crystal; symmetry; method; thermal expansion coefficient along the c axis at room temperature from a machine-learned potential [×10⁻⁶ K⁻¹]; measured
tetragonal IrNi11; P4/mmm, no. 123; a learned potential, quasi-harmonic to first order, on a structure that the potential relaxed and DFT didn't; 8.4; -
α-aluminum(III) oxide; R-3c, no. 167; a learned potential, quasi-harmonic to first order, on a structure that the potential relaxed and DFT didn't; 5.7; linear thermal expansion coefficient 8.5 10⁻⁶/K (α, along c)